Computed values

LAK gives a sheet of AlIn3Ga2Se6 (remark: doubtful: it includes the strain energy of another functional's geometry) an alloy formation energy referenced to the corresponding AlGa5Se6 and AlIn5Se6 sheets of 7 meV per atom.